| Crystal | Space group | System | Functional | Remark | Defect formation energy [eV] |
|---|---|---|---|---|---|
| MgZn5SSe5 | Pm | Mg_Zn× defect (site 4 of 5), 24-atom host supercell, chemical potentials taken from the elemental phases | LDA | doubtful: it includes the strain energy of another functional's geometry | -1.0 |
| AuSnBi | F-43m | Au_Sn× defect, 24-atom host supercell, chemical potentials taken from the elemental phases | PBEsol | doubtful | 0.7 |
| In2Ga2PAs3 | C2 | V_As× defect (site 1 of 2), 32-atom host supercell, chemical potentials taken from the elemental phases | LDA | doubtful: it includes the strain energy of another functional's geometry | 2.7 |
| Ir6Zn5Ge | Cmmm | V_Zn× defect (site 2 of 3), 36-atom host supercell, chemical potentials taken from the elemental phases | PBEsol | - | 3.0 |
| In3PAs2 | Cm | V_In× defect (site 5 of 6), 36-atom host supercell, chemical potentials taken from the elemental phases | PET-OMat-S (machine-learned potential) | - | 3.2 |
| RuCoGaSi | F-43m | Ga_Si× defect, 32-atom host supercell, chemical potentials taken from the elemental phases | PBEsol | - | 0.2 |
| Hf2Ta5MoC6 | P1 | V_Ta× defect (site 4 of 5), 28-atom host supercell, chemical potentials taken from the elemental phases | MACE-MPA-0 (machine-learned potential) | - | 4.7 |
| W3SnS4Se4 | Pm | V_Se× defect (site 1 of 4), 24-atom host supercell, chemical potentials taken from the elemental phases | HSE06 | doubtful: it includes the strain energy of another functional's geometry | 0.7 |
| YIrBi | P31m | V_Bi× defect, 27-atom host supercell, chemical potentials taken from the elemental phases | PET-MAD-S 1.6 (machine-learned potential) | - | 2.2 |
| In7N2PAs4 | Imm2 | P_In× defect (site 1 of 7), 28-atom host supercell, chemical potentials taken from the elemental phases | PBEsol | - | 0.2 |
| SnSi13 | Imm2 | V_Si× defect (site 4 of 7), 28-atom simulation cell, Si-rich chemical potentials | PET-OMat-S (machine-learned potential) | - | 2.2 |
| TaWRu6 | P4/mmm | V_Ta× defect, 32-atom host supercell, chemical potentials taken from the elemental phases | r2SCAN | - | 4.8 |